Simulation summary

At the r2SCAN meta-GGA level, an O vacancy with added 2 H near the interface of amorphous La2O3 on amorphous HfO2 (0.5 Å into the amorphous HfO2 from interface 1) (remark: one site in one model; a lower structure may be missing; includes a wider rearrangement of the stack; not checked against measurements) shows a dissociation energy into 2 separate interstitial H atoms 3.5 Å into amorphous HfO$_2$ (positive if bound), Fermi level at midgap in amorphous La$_2$O$_3$ of 1.60 eV.